Calculated properties

We ran DFT (PBEsol) on Co substituting for Cu at the (101)[010] symmetric tilt grain boundary in θ-CuAl2 (1.08 solute atoms per nm²) (remark: not checked against measurements; a lower structure of the clean boundary exists) and found that its energy of segregation from the same kind of site in bulk CuAl2 to the most stable site (negative if bound) is -0.19 eV.